## monoclinic Br7 Li2 Mn2 (C2/m)
r2SCAN+U+rVV10 results
splitting between the top valence band and the next same-spin band: 0.06 eV